First-principles data

r2SCAN ΔSCF on r2SCAN+rVV10 geometries gives a V atom (in C6H13O3V; bonded to 3 O, and to 2 O of the surface) of the adsorbed product of the step O-VO(OiPr)2* + H → O-VO(OiPr)(OCMe2)* + H2 (earlier: VO(OiPr)3 binds at O-H and loses OiPr as iPrOH) on hydroxylated α-cristobalite SiO2(101) (single silanols, 4.9 OH/nm²) (at a coverage of 0.61/nm²) (remark: not checked against measurements; the product may have lower forms; about the mean of a spin-split line; less sure for a transition metal in a compound) a core-level V 2p3/2 binding-energy shift (relative to V bonded to 4 O in gaseous VO(OiPr)3) of -1.09 eV, an initial-state part of the V 2p3/2 shift (relative to V bonded to 4 O in gaseous VO(OiPr)3) of -1.02 eV and a final-state (screening) part of the V 2p3/2 shift (relative to V bonded to 4 O in gaseous VO(OiPr)3) of -0.07 eV.